{"compound": "LuSnSbO6", "space_group": "P312", "method": "perturbation theory (r2SCAN)", "electronic permittivity, as AMSET was given it": 3.8}
{"compound": "monoclinic CaCd2Te3", "space_group": "Cc, #9", "method": "perturbation theory (r2SCAN)", "electronic permittivity, as AMSET was given it": 5.9}
{"compound": "monoclinic TlCuPSe3", "space_group": "P2_1/c, #14", "method": "perturbation theory (r2SCAN)", "electronic permittivity, as AMSET was given it": 8.4}
{"compound": "tetragonal Ag2MgSiTe4", "space_group": "I-4, #82", "system": "temperature: 600, carriers: electrons, doping: 19", "method": "DFT-r2SCAN", "electronic permittivity, as AMSET was given it": 7.9, "static permittivity, as AMSET was given it": 9.8, "polar phonon's effective energy [meV]": 23, "longitudinal modulus, as AMSET was given it [GPa]": 62}
{"compound": "antiperovskite Ca3SbN", "method": "perturbation theory (r2SCAN)", "electronic permittivity, as AMSET was given it": 8.6}
{"compound": "tetragonal Cu2GaBS4", "space_group": "I-4, #82", "system": "temperature: 600, bands: hse06, carriers: holes, doping: 19", "method": "perturbation theory (r2SCAN)", "electronic permittivity, as AMSET was given it": 7.5}
{"compound": "tetragonal GeSiO4", "space_group": "I-4, #82", "method": "perturbation theory (r2SCAN)", "electronic permittivity, as AMSET was given it": 2.4}
{"compound": "rhombohedral Ba2SbBr", "space_group": "R-3m, #166", "method": "perturbation theory (r2SCAN)", "electronic permittivity, as AMSET was given it": 6.0}